Crystal & Symmetry & Functional & Remark & Result \\
\hline
C15H12ClN3O4 & Cc & HSE06 & - & computed minimum direct band gap 2.89 eV; computed SOC-corrected band gap 2.87 eV \\
monoclinic PaK₃Br₆ & P2₁/c & HSE06 & - & computed band gap E_g 1.7 eV \\
cubic Mg₂ScY & Fm-3m & r²SCAN & - & ρ_calc 2.98 g cm⁻³ \\
tetragonal Zn₂MgLa₃ & P4/mmm & r²SCAN & metallic, and in good metals electrons carry most of the heat & Pugh's ratio B/G 1.91; longitudinal wave velocity 3.58 km/s; transverse elastic wave velocity v_t 1.99 km/s; average acoustic velocity 2.21 km/s; Debye temperature θ_D 217 K; κ_L,min 0.46 W/m·K \\